{"compound": "BaSiCO", "space_group": "P3m1", "method": "PBEsol", "density [g/cm³]": 5.042, "mean distance to the nearest neighbour [Å]": 1.974, "lattice constant a [Å]": 3.387, "lattice constant c [Å]": 6.410, "mean distance from the Si site to its 4 nearest neighbours [Å]": 1.932}
{"compound": "Ga4SeS3", "space_group": "P3m1", "system": "+1.5% biaxial strain in the (0001) plane", "method": "PBE", "electron effective mass [m_e]": 0.16}
{"compound": "ordered RuGe0.75Si0.25", "space_group": "R3", "system": "-2.25% (0001) biaxial strain, out-of-plane dimension fixed", "method": "PBEsol", "remark": "doubtful: the gap is so narrow that the bands may be crossed or inverted", "calculated smallest direct gap [eV]": 0.246}
{"compound": "HfNbN2", "space_group": "C2/m", "system": "+2.4% uniaxial strain along [100]", "method": "PET-OMat-S (machine-learned potential)", "energy relative to the unstrained cell [meV/atom]": 7.126, "uniaxial stress, positive in tension [GPa]": 8.229}
{"compound": "lead cadmium selenide (Pb2CdSe3)", "space_group": "P-3m1", "method": "r2SCAN", "shear modulus (Hill average) [GPa]": 23.46, "Young's modulus (Hill average) [GPa]": 62.10, "elastic constant C11 [GPa]": 86.59, "elastic constant C12 [GPa]": 44.65, "elastic constant C13 [GPa]": 44.97}
{"compound": "Ag2ZnC4N4S4", "space_group": "C2/c", "system": "+0.75% uniaxial strain along [100]", "method": "PET-OMat-S (machine-learned potential)", "energy relative to the unstrained cell [meV/atom]": 0.076, "uniaxial stress, positive in tension [GPa]": 0.175}
{"compound": "ordered GaP0.75Sb0.25", "space_group": "R3m", "method": "PBEsol", "density [g/cm³]": 4.643, "mean distance to the nearest neighbour [Å]": 2.383, "lattice constant a [Å]": 3.962, "lattice constant c [Å]": 38.97, "mean distance from the Ga site to its 4 nearest neighbours [Å]": 2.432}
{"compound": "lanthanum scandium aluminum oxide (La2ScAlO6)", "space_group": "I4/m", "system": "+3% equibiaxial strain in (001)", "method": "PBEsol", "remark": "doubtful", "hole mass (harmonic mean over directions) [m_e]": 2.893}
{"compound": "TiOHCl", "space_group": "Pmm2", "system": "+1.6% equibiaxial strain in (001)", "method": "LDA", "density of states within about 0.2 eV of the Fermi level [states/eV per atom]": 0.616, "mean Fermi velocity [10⁵ m/s]": 1.731, "spin polarisation near the Fermi level [%]": -17.87, "largest spin moment on one atom [μB]": 0.160}
{"compound": "Ag3SbO4", "space_group": "P-43n", "method": "SevenNet-l3i5 (machine-learned potential)", "volume [Å³/atom]": 16.0}
{"compound": "MoSeTe", "space_group": "R3m", "system": "+1% equibiaxial strain in (0001)", "method": "PBE+D3(BJ)", "volume [Å³/atom]": 22.0}
{"compound": "CdIn2GeO6", "space_group": "P-6m2", "method": "MACE-MPA-0 (machine-learned potential)", "shear modulus (Hill average) [GPa]": 27.47, "Young's modulus (Hill average) [GPa]": 74.05, "elastic constant C11 [GPa]": 188.0, "elastic constant C12 [GPa]": 152.1, "elastic constant C13 [GPa]": 44.70, "elastic constant C33 [GPa]": 62.09}